According to rev-vdW-DF2, atomic Cl adsorbed on Si-terminated tetragonal MoSi2(112) precovered with 7.3 N per nm² (1.24 nm² cell) (remark: the surface itself rearranges; the layer has a lower arrangement that the search missed; may include a further rebuilding of the surface) has a d(Cl_ads–Si_surf), shortest of 2.07 Å. At the r2SCAN+rVV10 level, atomic Cl adsorbed on Si0.5Ge0.5(100)-(2×1), with one Cl on each dimer atom (coverage 0.82 per nm²) (remark: distant slab atoms move, so it may depend on the cell's size; one random arrangement of the alloy; a bond of the surface opens) shows a length of the shortest adsorbate-to-surface Cl-Si bond of 2.06 Å. According to vdW-DF2, AlMe2Cl adsorbed on bare CoSi2(111), ending in a Si-Co-Si trilayer (adsorbed as the whole molecule, 0.91 per square nanometre) (remark: at best metastable, as a reacted form is lower in r2SCAN+rVV10) has a length of the shortest adsorbate-to-surface Cl-Si bond of 2.34 Å. At the r2SCAN+rVV10 level, HCl on clean β-Si3N4(10-10) (adsorbed as the whole molecule, 0.76 per square nanometre) (remark: at best metastable, as a reacted form is lower in r2SCAN+rVV10) shows a length of the shortest adsorbate-to-surface Cl-Si bond of 2.48 Å and a largest change in Cl–H bond distance upon adsorption of 0.022 Å.